First-principles data

Ba2SrY3Ag3Ga3 (Imm2) by r2SCAN meta-GGA => cell volume per atom 27.4 Å³/atom
KCdFBrCl (Pm), ordering with Pm symmetry, 43% of pairs unlike by DFT (PBEsol) => cell volume per atom 26.7 Å³/atom